Calculated properties

With anisotropic Eliashberg theory in PBEsol, we obtain for K1 Rh6 Sb4 in P6̄m2, hexagonal a critical temperature within the anisotropic Migdal–Eliashberg formalism of 0.1 K.
With anisotropic Eliashberg theory in PBEsol, we obtain for Be2 Pd5 Sc1 in I4/mmm, tetragonal a critical temperature within the anisotropic Migdal–Eliashberg formalism of 0.0 K.
With anisotropic Eliashberg theory in PBEsol, we obtain for Ra2CuCd in R3m a critical temperature within the anisotropic Migdal–Eliashberg formalism of 0.0 K.